## (021) SnHf3O8 surface [No. 3]
r2SCAN results
surface formation energy: 1.61 J m-2

## (100) ZnCuAgGeTe4 surface [No. 82]
r2SCAN results
surface formation energy: 0.52 J m-2